Calculated properties

NaAlSn2S6 (space group Fdd2); r2SCAN; volume per atom: 26.9 Å3/atom